According to hybrid DFT (HSE06), a substitutional arsenic impurity at the selenium site (As_Se) (site 1 of 2) in rhombohedral manganese monoselenide (MnSe) (space group R-3m) (1 out of 12) (remark: not the ground state) has a total spin magnetic moment of the cell of 58.33 μB and a max. atomic spin moment ms of 4.543 μB. According to TM, a neutral arsenic monovacancy (V_As) in orthorhombic Cs4Au2AsBi (space group Amm2) (supercell size: 32 atoms) (remark: doubtful) has a total spin magnetic moment of the cell of 0.499 μB and a max. atomic spin moment ms of 0.019 μB. At the DFT-PBEsol level, a substitutional indium impurity at the magnesium site (In_Mg) in cubic magnesium fluorotitanate (MgTiF6) (space group Fm-3m) (1 out of 4) shows a total spin magnetic moment of the cell of 1 μB and a max. atomic spin moment ms of 0.238 μB. According to r²SCAN50, a substitutional tin impurity at the arsenic site (Sn_As) in rhombohedral Cs3Li3As2 (space group R-3m) (1 out of 8) has a total spin magnetic moment of the cell of 1 μB and a max. atomic spin moment ms of 0.297 μB. According to hybrid DFT (HSE06), a substitutional nickel impurity at the rhodium site (Ni_Rh) in rhombohedral AcRhH6 (space group R-3m) (1 out of 4) (remark: doubtful) has a total spin magnetic moment of the cell of 0.250 μB and a max. atomic spin moment ms of 0.118 μB. At the DFT-PBEsol level, a neutral lanthanum-on-tellurium antisite defect (La_Te) in rhombohedral Ba2La2NiTe2O12 (space group R-3) (supercell size: 38 atoms) shows a total spin magnetic moment of the cell of 1 μB and a max. atomic spin moment ms of 1.543 μB. According to PBEsol+SOC, a substitutional cadmium impurity at the vanadium site (Cd_V) in orthorhombic Ca3VN3 (space group Cmcm) (1 out of 4) has a total spin magnetic moment of the cell of 0.998 μB, a max. atomic spin moment ms of 0.388 μB and a maximum absolute local orbital moment of 0.006 μB. According to DFT (r2SCAN), a substitutional arsenic impurity at the selenium site (As_Se) (site 3 of 3) in monoclinic Ge2SSe3 (space group Cm) (dopant: As, 16.7%) has a total spin magnetic moment of the cell of 1 μB and a max. atomic spin moment ms of 0.392 μB.